According to MACE-MPA-0 (machine-learned potential), InAl2B3N6 [Cm] (remark: doubtful: the cell and its end members may not have kept one structure) has an energy of mixing from InAl5N6 and InB5N6 in the Cm structure of 263.3 meV/atom.
At the MACE-MPA-0 (machine-learned potential) level, monoclinic InAl4BN6 [Cm] (remark: doubtful: the cell and its end members may not have kept one structure) shows an energy of mixing from InAl5N6 and InB5N6 in the Cm structure of 120.5 meV/atom.